DFT results

With r2SCAN meta-GGA, we obtain for the (0001) surface of Mo3N2 (R-3m) (ending in Mo over N) a work function of 4.7 eV.
With r2SCAN+U, we obtain for V$_4$GaCu$_3$O$_{14}$(010) (P1) (O-terminated, with VO (out of V$_2$O), O, O, Ga and O beneath) a work function of 7.1 eV.
Calculations on Zn$_2$Pd$_3$Nb(100) (P4/mmm) (terminated by a half layer of Pd, with NbZn$_2$ beneath) with r2SCAN meta-GGA yield a work function of 4.2 eV.
Calculations on Au$_2$Gd$_5$Sb(101) (I4/mcm) (Gd-terminated, with Gd and Gd beneath) with r2SCAN meta-GGA yield a work function of 3.0 eV.
Calculations on L21 InPd$_2$Sc(111) (terminated by a half layer of Pd, with In beneath) with r2SCAN meta-GGA yield a work function of 4.2 eV.
With r2SCAN+rVV10, we obtain for the (10-1) surface of PtRhTe4 (P2/m) (ending in Te over Rh) a work function of 5.0 eV.
With r2SCAN meta-GGA, we obtain for Sn$_4$Ir$_4$Sr$_3$(100) (I$\bar{4}$3m) (terminated by 3 Sr, with 2 Ir beneath) a work function of 2.7 eV.
With r2SCAN meta-GGA, we obtain for Sn$_2$AlGaSr$_3$(101) (Imm2) (Al-terminated, with Ga beneath) a work function of 3.6 eV.
Calculations on the (10-12) surface of LaNiSb (P63/mmc) (ending in NiSb over 2 La) with r2SCAN meta-GGA yield a work function of 3.1 eV.
Calculations on Co$_2$FeGe$_2$(101) (Pmma) (Ge-terminated, with FeCo beneath) with r2SCAN meta-GGA yield a work function of 4.5 eV.
Calculations on AuMg$_3$(0001) (P6$_3$/mmc) (Mg-terminated, with MgAu beneath) with r2SCAN meta-GGA yield a work function of 3.3 eV.
With r2SCAN meta-GGA, we obtain for HgCu$_2$GeSe$_3$S(11$\bar{1}$) (Cm) (Hg-terminated, with Se beneath) a work function of 5.5 eV.
Calculations on Co$_3$Hf$_2$Si$_4$(110) (Pbcn) (Hf-terminated, with Si beneath) with r2SCAN meta-GGA yield a work function of 4.5 eV.
Calculations on SnNi$_2$Pr$_2$(011) (Immm) (terminated by a half layer of Sn, with PrNi beneath) with r2SCAN meta-GGA yield a work function of 4.0 eV.
With r2SCAN meta-GGA, we obtain for Ga$_3$Zn$_4$MgLa$_2$(001) (P$\bar{4}$m2) (La-terminated, with Ga beneath) a work function of 2.3 eV.
Calculations on Ga$_5$CoY(101) (P4/mmm) (Ga-terminated, with Ga and CoGa beneath) with r2SCAN meta-GGA yield a work function of 4.5 eV.
Calculations on alpha-iron tetraphosphide(001) (P2$_1$/c) (terminated by 2 P, with Fe beneath) with r2SCAN meta-GGA yield a work function of 5.0 eV.
With r2SCAN meta-GGA, we obtain for Fe$_2$CuSr$_3$O$_8$(100) (Pmmm) (Sr$_3$O$_2$-terminated, with CuFe$_2$O$_6$ beneath) a work function of 2.1 eV.
With r2SCAN meta-GGA, we obtain for Pt$_3$La$_2$Ge(010) (Pmm2) (LaPtGe-terminated, with LaPt$_2$ beneath) a work function of 3.8 eV.
Calculations on the (0001) surface of Sc4InN3 (P63/mmc) (ending in Sc over N) with r2SCAN meta-GGA yield a work function of 4.7 eV.
Calculations on AlZn$_2$Rh$_4$Ti(101) (P4/mmm) (terminated by a half layer of Rh, with TiAl beneath) with r2SCAN meta-GGA yield a work function of 4.3 eV.
With r2SCAN meta-GGA, we obtain for ThCr2Si2-type Co$_2$PrP$_2$(001) (P-terminated, with 2 Co beneath) a work function of 5.1 eV.
As measured, Fe3O4 (magnetite, Fd-3m) has a work function of 5.2 eV (approximate value). Calculations on the (311) surface of magnetite (iron(II,III) oxide) (Fd$\bar{3}$m) (terminated by 4 O, with Fe beneath) with r2SCAN meta-GGA yield a work function of 5.3 eV.
With r2SCAN meta-GGA, we obtain for the (210) surface of Sc2FeRh5B2 (P4/mbm) (ending in Sc over Sc and FeRh3) a work function of 4.0 eV.
With r2SCAN meta-GGA, we obtain for Al$_7$U$_4$Si$_5$(101) (I4/mmm) (terminated by 2 Al, with 2 U beneath) a work function of 3.1 eV.
In experiments on SrRuO3 (perovskite, Pnma), the work function is 5.2 eV. Calculations on the (100) surface of SRO (SrRuO$_3$) (Pnma) (terminated by 2 O, with Sr beneath) with r2SCAN meta-GGA yield a work function of 4.4 eV.
With r2SCAN meta-GGA, we obtain for antiperovskite AlY$_3$C(210) (YAl-terminated, with Y$_2$C beneath) a work function of 3.0 eV.
With r2SCAN meta-GGA, we obtain for YGe$_2$(010) (Cmcm) (Ge-terminated, with Ge beneath) a work function of 5.2 eV.
With r2SCAN meta-GGA, we obtain for a (001)-oriented surface of DyRhIn5 (P4/mmm) (top layer DyIn, then 2 In) a work function of 3.6 eV.
Calculations on Ni$_3$Mg$_2$Si(10$\bar{1}$1) (R$\bar{3}$m) (terminated by a half layer of Ni, with Mg beneath) with r2SCAN meta-GGA yield a work function of 3.4 eV.
With r2SCAN meta-GGA, we obtain for Mn$_2$U(100) (Fd$\bar{3}$m) (U-terminated, with 2 Mn beneath) a work function of 3.2 eV.
With r2SCAN meta-GGA, we obtain for fluorite-type copper dialuminide(110) (Fm$\bar{3}$m) (CuAl$_2$-terminated, with CuAl$_2$ beneath) a work function of 4.6 eV.